1. 2H-AlN, Pt replacing Al, charge -3, Pt relaxed off the site: DFT (r2SCAN) d(Pt–N) for the nearest N atom among the neighbours of Pt and of its original site 2.10 Å, radial force constant for the shortest Pt–N contact (counting N atoms neighbouring Pt or its unrelaxed site) 10.3 eV/Å², d(Pt–N) for the 2nd closest N neighboring Pt or its starting site 2.16 Å, Pt–N stretching force constant for the 2nd nearest N atom among the neighbors of Pt and of its initial site 7.6 eV/Å², d(Pt–Al) for the nearest Al atom among the neighbours of Pt and of its original site 2.44 Å, radial force constant for the shortest Pt–Al contact (counting Al atoms neighbouring Pt or its unrelaxed site) 5.4 eV/Å²
2. beta-Si3N4 (space group P63/m), Pt on Si's site, charge -4, Pt relaxed off the site: DFT-PBEsol d(Pt–N) for the nearest N atom among the neighbours of Pt and of its original site 2.04 Å, radial force constant for the shortest Pt–N contact (counting N atoms neighbouring Pt or its unrelaxed site) 15.3 eV/Å², d(Pt–N) for the 2nd closest N neighboring Pt or its starting site 2.05 Å, Pt–N stretching force constant for the 2nd nearest N atom among the neighbors of Pt and of its initial site 11.4 eV/Å², platinum–nitrogen separation (3rd closest N atom neighbouring Pt or its initial position) 2.26 Å, Pt–N stretching force constant for the 3rd nearest N among the neighbors of Pt and of its initial site 4.1 eV/Å²